Computed values

HCOOH(ads) → HCOO(ads) + H(ads) on Ru(10-15) with 2.2 nm⁻² of preadsorbed trimethylenemethane, 1.35 nm² cell, tmm: trimethylenemethane by harmonic transition-state theory on RPBE//rev-vdW-DF2 (remark: the layer rearranges into a lower form than its reference; an adsorbed state may be short-lived; the layer has a lower arrangement that the search missed; the barrier may be too high, as the path starts above the reactants' lowest state; counts from the reactant's rearranged layer; the top may be too high, as its layer is in a higher form than the reactant's; the search may have missed a lower arrangement of the layer) -> log10 of the forward rate constant in s⁻¹ at 200 °C 10.8, log10 of the forward rate constant in s⁻¹ at 300 °C 11.4, log10 of the forward rate constant in s⁻¹ at 400 °C 11.7
the reaction Ir(hfac)(CO)2* → Ir(CF3C(O)CC(CF3)O)(CO)2* + H* on Ir(211) precovered with 4.4 Al per nm², 1.82 nm² cell, hfac: hexafluoroacetylacetonate by harmonic transition-state theory on r²SCAN+rVV10//rev-vdW-DF2 (remark: the same calculation in rev-vdW-DF2 missed its lab check on clean surfaces' barriers; it may split as it lands; the barrier may be too high, as the path starts above the reactants' lowest state; may be too fast, as any rise to the separated fragments isn't counted) -> log10 of the forward rate constant in s⁻¹ at 200 °C 0.0, log10 of the forward rate constant in s⁻¹ at 300 °C 2.1, log10 of the forward rate constant in s⁻¹ at 400 °C 3.5